DFT results

Crystal & Symmetry & Case & Method & Result \\
\hline
C12A7 electride (Ca$_{6}$Al$_{7}$O$_{16}$) & - & Ca 2p photoelectron line, reference: calcium, in space group 225 & DFT-r2SCAN & binding energy relative to the Fermi level 346.99 eV; XPS chemical shift 0.79 eV; initial-state contribution to the binding energy shift -0.14 eV; final-state relaxation component of ΔBE 0.94 eV \\
Ta2Co & I4/mcm & Co 2p core level, reference: CoTe2, in space group 164 & DFT-r2SCAN & binding energy relative to the Fermi level 778.48 eV; XPS chemical shift 0.42 eV; initial-state contribution to the binding energy shift 0.54 eV; final-state relaxation component of ΔBE -0.12 eV \\
CoIrZn6 & Pmm2 & Zn 2p core level, reference: zinc, in space group 194 & DFT-r2SCAN & binding energy relative to the Fermi level 1021.56 eV; XPS chemical shift -0.24 eV; initial-state contribution to the binding energy shift -0.24 eV; final-state relaxation component of ΔBE 0.01 eV \\
tetragonal titanium tantalum nitride (TiTaN$_{2}$) & P4/mmm, #123 & Ta 4f7/2 photoelectron line & DFT-HSE06 & binding energy relative to the Fermi level 23.92 eV \\